DFT results

Al/Ge co-doped Hf₀.₅Zr₀.₅O₂ (12.5/6.25 cat.%, antipolar o-phase, Pbca) with 3.12% of its O sites vacant for charge balance, stress-free, one quasi-random Hf13Zr13Al4Ge2O62 cell / HSE06 on r2SCAN+rVV10 geometries (remark: not checked against measurements; the polar phase is strongly distorted) / highest occupied electronic level measured from that of the polar Pca2_1 structure, with energies lined up at the anions -0.01 eV / CBO with respect to the polar Pca21 phase, aligned at the anions -0.20 eV
Hf₀.₅Zr₀.₅O₂:Sc,Ta (12.5 and 12.5 cat%, respectively) in the monoclinic P21/c phase, stress-free, one quasi-random Hf12Zr12Sc4Ta4O64 cell / HSE06 on r2SCAN+rVV10 geometries (remark: not checked against measurements) / highest occupied electronic level measured from that of the polar Pca2_1 structure, with energies lined up at the anions 0.01 eV / CBO with respect to the polar Pca21 phase, aligned at the anions -0.22 eV
Al/Sc co-doped HfO₂ (6.25/6.25 cat.%, antipolar o-phase, Pbca) with 3.12% of its O sites vacant for charge balance, stress-free, one quasi-random Hf28Al2Sc2O62 cell / HSE06 on r2SCAN+rVV10 geometries (remark: not checked against measurements) / highest occupied electronic level measured from that of the polar Pca2_1 structure, with energies lined up at the anions -0.14 eV / CBO with respect to the polar Pca21 phase, aligned at the anions -0.39 eV
non-polar orthorhombic (Pbcn) HfO2 with Se on 6.25% of the anion sites, stress-free, Hf32O60Se4 cell / HSE06 on r2SCAN+rVV10 geometries (remark: not checked against measurements) / highest occupied electronic level measured from that of the polar Pca2_1 structure, with energies lined up at the anions -0.81 eV / CBO with respect to the polar Pca21 phase, aligned at the anions -0.07 eV
HfO₂ in the orthorhombic Pbcn structure with 3.12% La and 3.12% Nb substitution on the cation sublattice, stress-free, one quasi-random Hf30LaNbO64 cell / HSE06 on r2SCAN+rVV10 geometries (remark: not checked against measurements) / highest occupied electronic level measured from that of the polar Pca2_1 structure, with energies lined up at the anions -0.30 eV / CBO with respect to the polar Pca21 phase, aligned at the anions 0.23 eV
Y/Si co-doped HfO₂ (12.5/6.25 cat.%, antipolar o-phase, Pbca) with 3.12% of its O sites vacant for charge balance, stress-free, one quasi-random Hf26Y4Si2O62 cell / HSE06 on r2SCAN+rVV10 geometries (remark: not checked against measurements; the polar phase is strongly distorted) / highest occupied electronic level measured from that of the polar Pca2_1 structure, with energies lined up at the anions -0.10 eV / CBO with respect to the polar Pca21 phase, aligned at the anions -0.03 eV
ZrO₂:Sc,Nb (3.12 and 3.12 cat%, respectively) in the monoclinic P21/c phase, stress-free, one quasi-random Zr30ScNbO64 cell / HSE06 on r2SCAN+rVV10 geometries (remark: not checked against measurements) / highest occupied electronic level measured from that of the polar Pca2_1 structure, with energies lined up at the anions 0.00 eV / CBO with respect to the polar Pca21 phase, aligned at the anions -0.07 eV
HfO₂ in the orthorhombic Pbcn structure with 12.5% Lu and 12.5% Ta substitution on the cation sublattice, stress-free, one quasi-random Hf24Lu4Ta4O64 cell / HSE06 on r2SCAN+rVV10 geometries (remark: not checked against measurements) / highest occupied electronic level measured from that of the polar Pca2_1 structure, with energies lined up at the anions -0.34 eV / CBO with respect to the polar Pca21 phase, aligned at the anions 0.25 eV
lanthanum-doped Hf₀.₅Zr₀.₅O₂, monoclinic P21/c polymorph, 18.8% cation-site substitution, 4.69% of O sites vacant as compensation, stress-free, one quasi-random Hf13Zr13La6O61 cell / HSE06 on r2SCAN+rVV10 geometries (remark: not checked against measurements; the polar phase is strongly distorted) / highest occupied electronic level measured from that of the polar Pca2_1 structure, with energies lined up at the anions 0.01 eV / CBO with respect to the polar Pca21 phase, aligned at the anions 0.01 eV
nickel-doped Hf₀.₅Zr₀.₅O₂, monoclinic P21/c polymorph, 9.38% cation-site substitution, 4.69% of O sites vacant as compensation, stress-free, one quasi-random Zr15Hf14Ni3O61 cell / HSE06 on r2SCAN+rVV10 geometries (remark: not checked against measurements) / highest occupied electronic level measured from that of the polar Pca2_1 structure, with energies lined up at the anions -0.14 eV / CBO with respect to the polar Pca21 phase, aligned at the anions 0.15 eV
monoclinic (P21/c) Hf0.5Zr0.5O2 with Sc on 6.25% of the cation sites, compensating vacancies on 1.56% of the O sites and uncompensated vacancies on 1.56% of the O sites, stress-free, one quasi-random Hf15Zr15Sc2O62 cell / HSE06 on r2SCAN+rVV10 geometries (remark: not checked against measurements) / highest occupied electronic level measured from that of the polar Pca2_1 structure, with energies lined up at the anions -0.13 eV / CBO with respect to the polar Pca21 phase, aligned at the anions -0.02 eV
ZrO₂:Sc,Ta (6.25 and 6.25 cat%, respectively) in the monoclinic P21/c phase, stress-free, one quasi-random Zr28Sc2Ta2O64 cell / HSE06 on r2SCAN+rVV10 geometries (remark: not checked against measurements) / highest occupied electronic level measured from that of the polar Pca2_1 structure, with energies lined up at the anions 0.00 eV / CBO with respect to the polar Pca21 phase, aligned at the anions -0.18 eV